Crystal  System  Theory  Remark  ⁷¹Ga quadrupole coupling C_Q (eQV_zz/h) [MHz]  Quadrupolar asymmetry
low-density amorphous structure of InGaZnO4 at 4.75 grams per cubic centimetre  Ga atom (with a share of the trapped electrons; neighbours O at 1.83, 1.88 and 1.88 Å; nearest metal In at 2.74 Å; 6.31 Å from the defect) at interstitial H (charge -1; as a hydroxyl; nearest metals In at 2.7 Å, In at 2.8 Å, In at 2.8 Å, Ga at 2.8 Å and Ga at 2.9 Å)  LAK on r2SCAN geometries  such values missed their lab check; a learned potential made the glass; it may ionize in a larger cell; metals trap two of the electrons, and in HSE06 such forms are almost never as stable as charge +1; includes a lasting rearrangement of the glass  -20.0  0.72